We ran r2SCAN on MgZn₃S₄ (Pm) and found that its mean atomic volume is 20.3 Å³ per atom. We ran LDA on Cd₃Br₄Cl₂ (P1̄) ((100) biaxial strain, ε = -2.4%) (remark: doubtful) and found that its harmonic mean of the directional hole effective masses is 1.110 m_0. We ran HSE06@PBE on marcasite-type ruthenium diphosphide ((100) biaxial strain, ε = -1.5%) and found that its calculated band gap is 0.81 eV. Experimentally, unstrained RuP2 (Pnnm) has an optical gap of 1.0 eV (ceramic, 298 K, approximate, sintered, diffuse reflectance). We ran r2SCAN on PbSn4Te5 (I4/mmm) and found that its density is 6.662 g/cm3, its average nearest-neighbor distance is 3.175 Å, its unit-cell parameter a is 4.533 Å, its lattice constant c is 32.02 Å and its mean Te-site bond distance (CN = 6) is 3.204 Å. When GeSi₂ (P3m1) (-1% uniaxial deformation along [0001]) is calculated with PBE, the strain energy per atom is 1.117 meV/atom and the σ (uniaxial, tension positive) is -1.636 GPa. We ran PBE0@PBE on PbSi₂C₃ (I4̄m2) and found that its calculated band gap is 2.49 eV. We ran MACE-MPA-0 (machine-learned potential) on NbAl2 (Fddd) and found that its mean atomic volume is 16.8 Å³ per atom. We ran PBEsol on Si₅C₄Ge (Cm) ([100]–[010] shear strain: +6.75%) and found that its calculated band gap is 0.00 eV. We ran MACE-MPA-0 (machine-learned potential) on δ-titanium nitride and found that its bulk modulus B_0 is 242 GPa. When TiN (Fm-3m) is measured, the bulk modulus is 318 GPa (rock-salt). We ran PBEsol on Ni2AsBi (P-6m2) (+1.5% biaxial strain in the (0001) plane) and found that its lattice strain perpendicular to the (0001) planes is -2.080 %. We ran PBE on AgCu₅Sb₂ (Amm2) ((001) biaxial strain, ε = -1%) and found that its D(E) averaged from about 0.2 eV below to about 0.2 eV above E_F is 0.251 states/eV per atom, its strain energy per atom is 1.006 meV/atom and its average in-plane normal stress (+ tensile, − compressive) is -0.983 GPa. We ran r2SCAN+rVV10 on Al2TeSe (R3m) and found that its harmonic mean of the directional hole effective masses is 0.362 m_0.